r²SCANh run on Ag2F5 (C2/m) finished: largest atomic magnetic moment = 0.51 μB, magnetisation μ0M = 0.00 T
r²SCAN run on Al9Ni2Nb2Hf6 (P-6m2) finished: largest atomic magnetic moment = 0.30 μB, magnetisation μ0M = 0.08 T, magnitude of the spin polarization at the Fermi level = 15 %, energy change from FM to the most stable non-FM ordering = 0.0 meV per magnetic atom